DFT results

## Y2ScH6 (space group I4/mmm)
r2SCAN results
decomposition energy per H2 released: 2.25 eV per molecule
first-step weight loss due to H2 release: 0.88 %